* rhombohedral AsSbSe2Te (R3m), atomically thin sheet, 2 layers: PET-OMat-S+D3(BJ) (machine-learned potential) energy of cleavage 0.4 J/m^2